DFT results

K2Tl3InCl6 (space group C2), on the lattice of K2Tl3InBr6
functional: DFT-r2SCAN
remark: without LO-TO splitting
ω_max(Γ): 133 1/cm